ordered AlAs0.2Sb0.8 (space group Cm) | DFT (LDA) | formation energy: -0.24 eV/atom
intermetallic AlLa2 (space group C2/c) | DFT-PBEsol | formation energy: -0.22 eV/atom
La2AsSe (space group R-3m) | DFT (r2SCAN) | formation energy: -2.11 eV/atom
BeZn3Se2STe (space group Cm) | PET-MAD-S 1.6 (machine-learned potential) | formation energy: -0.81 eV/atom
ordered In0.75Ga0.25P0.25As0.75 (space group P3m1) | optB88-vdW | formation energy: -0.23 eV/atom
silver nickel telluride (AgNiTe2) (space group R-3m) | TM (remark: doubtful: it includes the strain energy of another functional's geometry) | formation energy: -0.08 eV/atom
Zr6Cr3IrPt2 (space group Cmmm) | vdW-DF2 (remark: doubtful: it includes the strain energy of another functional's geometry) | formation energy: -0.45 eV/atom
BaZrO3 (space group R-3) | r2SCAN+D3(BJ) | formation energy: -3.51 eV/atom; vs experiment: BaZrO3 (Pm-3m): formation enthalpy = -1779.5 kJ/mol (298 K)